Calculated properties

r2SCAN+rVV10 run on glassy Hf₂Si₂O₅N₂, reaction Hf-N + H2 → Hf-H + H-N of one molecule with one Hf-N bond, at one 2.46 Å bond picked as typical, with the attacked Hf bonded to 5 O and 3 N, and the leaving N to 1 Si and 3 Hf at angles of 94°, 94° and 127° to the bond (remark: a learned potential made the glass; rough, as the saddle's unstable mode wasn't resolved; a higher saddle may lie on the way) finished: zero-point correction to the transition-state energy (relative to the free gas and the empty glass) = 0.20 eV
r2SCAN+rVV10 run on glassy GeSe, reaction Ge-Ge + HCl → Ge-Cl + H-Ge of one molecule with one Ge-Ge bond, at one 2.5 Å bond picked as typical, with the attacked Ge bonded to 3 Se and 1 Ge, and the leaving Ge to 4 Ge at angles of 82°, 107° and 112° to the bond (remark: a learned potential made the glass; other bonds change too) finished: zero-point correction to the transition-state energy (relative to the free gas and the empty glass) = -0.04 eV
r2SCAN+rVV10 run on OH-terminated SiO₂(101) (α-cristobalite, single silanols, 4.9 OH nm⁻²), etch step (*O)SiF2(CH3) + HF(g) + NH3(g) → *OH + NH3(g) + SiF3(CH3)(g) (HF breaking the last Si-O back bond, with NH3 as the proton's relay), 1.63 nm² cell (remark: the saddle covers only a later part of the step) finished: zero-point correction to the transition-state energy (relative to the separated reactants) = 0.18 eV
r2SCAN+rVV10 run on hydroxylated m-HfO₂(1̄11) (2.3 terminal OH, 2.3 bridging OH and 2.3 H₂O per nm²), reaction O-H* + GaMe3 → O-GaMe2* + CH4 (first ligand exchange), 1.31 nm² cell finished: zero-point correction to the transition-state energy (relative to the separated reactants) = -0.07 eV, zero-point correction to the reaction energy (from the separated reactants to the separated products) = -0.01 eV
r2SCAN+rVV10 run on glassy MgSiO₃, reaction Mg-O + NH3 → Mg-NH2 + H-O of one molecule with one Mg-O bond, at one 1.96 Å bond picked as typical, with the attacked Mg bonded to 4 O, and the leaving O to 1 Si and 3 Mg at angles of 90°, 95° and 156° to the bond (remark: a learned potential made the glass; other bonds change too; the attacked bond doesn't fully break) finished: zero-point correction to the transition-state energy (relative to the free gas and the empty glass) = 0.07 eV, zero-point correction to the reaction energy (from the free gas and the empty glass) = 0.07 eV
r2SCAN+rVV10 run on amorphous Si2N2O with 1.7 NH2, 3.4 OH and 3.4 NH per nm², reaction NH2* + MeOH → OMe* + NH3 (surface group's replacement), 1.18 nm² cell (remark: one patch of a glass that a learned potential made) finished: zero-point correction to the transition-state energy (relative to the separated reactants) = -0.03 eV